Computed values

## BiSb3Te6 (Cm), freestanding sheet, 2-layer
SevenNet-0+D3(BJ) (machine-learned potential) results
cleavage energy: 0.4 J m⁻²